Calculated properties

crystal & symmetry & method & remark & magnetization M [μB/atom] \\
\hline
monoclinic HfSn2F8 & C2/m & r2SCAN+rVV10 & - & 0.0 \\
orthorhombic Sc3S4 & Cmmm & r2SCAN meta-GGA & - & 0.0 \\
trigonal TiNb3Al2C2 & P3m1 & r2SCAN meta-GGA & - & 0.0 \\
trigonal Li3TbAs2 & P-3m1 & r2SCAN meta-GGA & 4f moments left out & 0.0 \\
NaCu2TaSe4 & Ama2 & r2SCANh & - & 0.0 \\
monoclinic InV3O9 & C2/c & r2SCAN+U & - & 0.0 \\
olivine Mn2GeS4 & - & r2SCAN meta-GGA & - & 0.0 \\
monoclinic Si4Te3Se & P2/c & r2SCAN+rVV10 & - & 0.0 \\